DFT results

Within DFT-r2SCAN, a neutral sulfur-site vacancy in CaMo6S8 (R-3, No. 148) (Wyckoff 6c, x = 0, y = 0, z = 0.24, sulfur-rich) is found to have a formation energy E_f of 3.03 eV.

A neutral lithium-site vacancy in Li2Pr2Ge3 (Cmcm, No. 63) (in the lithium-rich limit) was studied in DFT-r2SCAN, where its formation energy E_f equals 1.25 eV.

Within DFT-r2SCAN, a neutral cadmium-site vacancy in Pb2CdTeO6 (C2/c, No. 15) (in the cadmium-rich limit) is found to have a formation energy E_f of 4.46 eV.

Within DFT-r2SCAN, a neutral nitrogen-site vacancy in ZnWN2 (P6_3mc, No. 186) (N-rich growth, 2b site at fractional coordinates 1/3, 2/3, 0.61) is found to have a formation energy E_f of 3.06 eV.

Within DFT-r2SCAN, a neutral aluminum-site vacancy in MnCo4Al5 (P4/mmm, No. 123) (2h position, fractional coordinates 0.5, 0.5, 0.11, under aluminum-rich conditions) (remark: ends as Co on Al's site beside a vacancy of Co) is found to have a formation energy E_f of 2.37 eV.

A neutral zinc-site vacancy in MgZnPdF6 (P-31c, No. 163) (in the zinc-rich limit) was studied in DFT-r2SCAN, where its formation energy E_f equals 6.23 eV.

A neutral Nb vacancy in BaNb7O9 (P4/mmm) (site 1d at 0.5 0.5 0.5, Nb-rich) was studied in DFT-r2SCAN, where its formation energy E_f equals 1.72 eV.

A neutral S vacancy in Rb2MnS2 (Ibam) (S-rich) was studied in r2SCAN+rVV10, where its formation energy E_f equals 4.54 eV.